DFT results

At the hybrid DFT (HSE06) level, substitutional Hf on the Nb site (site 2 of 3) in Nb5ZrC5 (space group P-1) (1 out of 15) (remark: doubtful: it includes the strain energy of another functional's geometry) shows a substitutional energy of -0.42 eV.
At the r2SCAN+rVV10 level, Be substituting for Pt in Pt3In2 (space group P63/mmc) (1 in 24) (remark: doubtful) shows a substitutional energy of 0.67 eV.
According to r2SCAN+SOC, substitutional Ir on the Cu site (site 2 of 2) in famatinite-type Cu3AsSe4 (1 out of 12) (remark: doubtful: it includes the strain energy of another functional's geometry) has a substitutional energy of 1.22 eV.
At the hybrid DFT (HSE06) level, substitutional Hg on the Zn site (next to 2 Zn) in GaZn3Sr3 (space group P-1) (1 out of 12) (remark: doubtful: it includes the strain energy of another functional's geometry) shows a substitutional energy of -0.69 eV.
At the DFT (LDA) level, substitutional In on the Zn site in Ga3Zn2Ca (space group P6/mmm) (1 out of 12) (remark: doubtful: it includes the strain energy of another functional's geometry) shows a substitutional energy of 0.73 eV.
At the MACE-MPA-0 (machine-learned potential) level, substitutional Ni on the Cu site in Cu4YMg (space group F-43m) (1 out of 16) shows a substitutional energy of -0.23 eV.
At the r2SCAN+D3(BJ) level, Ge substituting for Sb (site 3 of 4) in In3GaAl2Sb6 (space group Pmm2) (1 in 24) (remark: doubtful) shows a substitutional energy of 0.79 eV.
At the BEEF-vdW level, substitutional Cd on the Au site (next to 7 Ag, 3 Au and 2 Sn) in Sn2Ag5Au5 (space group C2/m) (1 out of 15) (remark: doubtful: it includes the strain energy of another functional's geometry) shows a substitutional energy of 0.01 eV.
According to hybrid DFT (HSE06), substitutional Ni on the Nb site in M-NbYO4 (1 out of 4) (remark: doubtful: it includes the strain energy of another functional's geometry) has a substitutional energy of 11.22 eV.
At the r2SCAN+SOC level, substitutional Cd on the Si site in L12 Ni3Si (1 out of 8) shows a substitutional energy of 2.75 eV.
At the r2SCAN+rVV10 level, substitutional Ti on the Cr site in CrMoWC3 (space group P-6) (1 out of 6) shows a substitutional energy of -0.63 eV.
At the DFT-PBEsol level, Te substituting for Zn in ZnWO4 (space group P2/c) (1 in 4) shows a substitutional energy of 4.42 eV.
At the PET-OMat-S (machine-learned potential) level, substitutional Ga on the In site in In2Ba2O5 (space group C2/m) (1 out of 8) shows a substitutional energy of -0.69 eV.
At the optB88-vdW level, Sn substituting for Al in VMnFeAl (space group F-43m) (1 in 8) (remark: doubtful: it includes the strain energy of another functional's geometry) shows a substitutional energy of 1.41 eV.
At the DFT (r2SCAN) level, substitutional W on the Ti site in Au4Pd2Ti (space group C2/m) (1 out of 4) shows a substitutional energy of 2.82 eV.
At the DFT-PBEsol level, substitutional In on the Mg site in Pt2LaMg2 (space group P2/m) (1 out of 12) shows a substitutional energy of 0.07 eV.
According to PET-OMAD-S (machine-learned potential), substitutional Ga on the Al site (site 3 of 4) in Al7Ti3 (space group P-1) (1 out of 21) has a substitutional energy of -0.11 eV.
At the DFT (r2SCAN) level, As substituting for S in Cu2GeS2Te (space group Imm2) (1 in 10) shows a substitutional energy of 1.22 eV.
At the hybrid DFT (HSE06) level, substitutional C on the N site in GaHf3N2 (space group P6_3/mmc) (1 out of 16) shows a substitutional energy of 1.23 eV.
According to hybrid DFT (HSE06), Si substituting for C (site 2 of 2) in Ti8C3N4 (space group C2/m) (1 in 6) has a substitutional energy of 4.57 eV.
At the DFT-PBEsol level, Na substituting for Hf in rock-salt HfC (space group Fm-3m) (1 in 16) shows a substitutional energy of 7.32 eV.
At the vdW-DF2 level, substitutional O on the N site (site 4 of 6) in MoZr4HfN6 (space group P3m1) (1 out of 24) (remark: doubtful: it includes the strain energy of another functional's geometry) shows a substitutional energy of -2.09 eV.
At the DFT (r2SCAN) level, substitutional Pt on the Pd site in InPdTi6 (space group Pm-3) (1 out of 4) shows a substitutional energy of -1.39 eV.
According to DFT (LDA), substitutional N on the C site in H3Sn2PCO3Cl2 (space group P-1) (1 out of 4) (remark: doubtful: it includes the strain energy of another functional's geometry) has a substitutional energy of 0.29 eV.